DFT results

When rhombohedral In2Al5P3As4 in R3m is calculated with PET-OMAD-S (machine-learned potential), the enthalpy of formation is -0.38 eV atom⁻¹. When monoclinic BaPbMgO2Br2 in Cm is calculated with SevenNet-l3i5 (machine-learned potential), the enthalpy of formation is -1.95 eV atom⁻¹.